When In at the Σ11 (332) symmetric tilt grain boundary about [1-10] in bcc Mo (area per solute atom of 0.93 nm²) is calculated with r²SCAN (remark: not checked against measurements), the E(solute at its most stable site on either fracture surface) − E(solute on a substitutional site in bulk Mo) is -2.42 eV.